ordered CuGa$_{0.5}$In$_{1.5}$ (space group P-4m2)
functional: DFT-PBEsol
remark: without LO-TO splitting
highest-frequency Γ mode without LO–TO splitting: 193 1/cm

Au$_{5}$Sn$_{2}$ (space group P4/mmm)
functional: DFT-PBEsol
E$_{f}$: -0.04 eV/atom

LaTiBiO$_{6}$ (space group P312)
functional: DFT-PBEsol
G$_{H}$: 46.00 GPa
VRH Young's modulus: 123.3 GPa
elastic stiffness c11: 223.9 GPa
elastic stiffness c12: 126.3 GPa
elastic stiffness c13: 89.87 GPa

Sr$_{2}$CuIn$_{3}$ (space group Cm), fixed Sr$_{2}$AuIn$_{3}$ cell
functional: HISS
average DOS within approximately ±0.2 eV of the Fermi level: 0.400 states/eV per atom